Calculated properties

Formula & Space group & System & Method & Remark & Result & experiment \\
\hline
Al$_{10}$MoNi & R$\bar{3}$ & Mn at the Ni position (Mn$_\text{Ni}$), 1 in 4 & PBEsol+DMFT & - & largest lasting moment of a d shell in the paramagnet 0.472 μB; largest instantaneous moment of a d shell 2.071 μB & - \\
WSTe & P1 & - & r2SCAN+rVV10 & - & lattice constant a 3.345 Å; lattice constant b 5.770 Å; lattice constant c 14.05 Å & - \\
MoSe$_3$TaTe & Cm & free-standing 2D crystal, 1 layer & r2SCAN+rVV10 & - & ionization potential 5.4 eV & - \\
AlAu & P4/nmm & - & r2SCAN meta-GGA & - & lattice constant a 3.568 Å; lattice constant c 5.263 Å; density 11.10 g/cm³; mean distance to the nearest neighbour 2.570 Å; shortest distance between two atoms 2.570 Å & AlAu (monoclinic B31, P21/m): density 10.7 g/cm³ \\
F$_6$NbV & Fm$\bar{3}$m & neutral Nb vacancy (Vac$_\text{Nb}$), 32-atom cell & r2SCAN meta-GGA & not the ground state & net spin moment of the cell 11 μB; largest spin moment on one atom 2.288 μB & - \\
Mn$_{13}$Si$_3$ & Pm$\bar{3}$m & vanadium at the Mn position (site 2 of 4), 1 in 26 & r2SCAN meta-GGA & doubtful & lattice constant a 5.712 Å; mean distance from the doped site to its 8 nearest neighbours 2.485 Å; change in volume per atom -0.074 % & - \\
AsGaRa & P3m1 & (11$\bar{2}$0) surface plane, 10.9 Å film & HISS & - & ionization potential 3.2 eV & - \\
CsC2N2I3 & Pmmn & Si substituting for N, 1 in 8 & DD-RSH-CAM & - & calculated gap between filled and empty levels 2.531 eV; net spin moment of the cell 1 μB; largest spin moment on one atom 0.338 μB & - \\
Al$_4$Ca$_2$PdPt$_3$ & P$\bar{4}$m2 & neutral Pt vacancy (V$_\text{Pt}$) (5-fold site), 30-atom cell & DFT (PBEsol) & - & density of states within about 0.4 eV of the Fermi level 0.510 states/eV per atom & - \\
BiSF & P3m1 & sheet, 1 layer & r2SCAN+rVV10 & doubtful: it includes the strain energy of another functional's geometry & formation energy -1.3 eV per atom & - \\
PbS$_2$Sn & C2/m & (010) surface plane, 6.2 Å film & HISS & - & ionization potential 4.4 eV & - \\
As$_2$GaK$_2$Li & Cmce & (110) surface plane, 4.8 Å film & optB88-vdW & - & ionization potential 3.2 eV & - \\
Cs5CuAs2 & R-3m & (10-10) surface, 8.8 Å film & HSE06 hybrid DFT & - & calculated band gap 0.0 eV & - \\
Tl2HgSnTe4 & I-42m & (100) surface, 12.6 Å film & HSE06 hybrid DFT & - & mean distance to the nearest neighbour 2.966 Å; distance between the film's outermost nuclei 11.64 Å; shortest distance between two atoms 2.753 Å & - \\
hollandite-type manganese dioxide & - & (110) surface plane, 13.7 Å film & HSE06 hybrid DFT & not the ground state & electron affinity 6.9 eV & MnO2 (β, P42/mnm): electron affinity 5.29 eV (pyrolytic, high vacuum after heat treatment) \\
In4GaP4As & I-4m2 & (100) surface, 4.1 Å film & r2SCAN meta-GGA & - & electron affinity 3.8 eV & - \\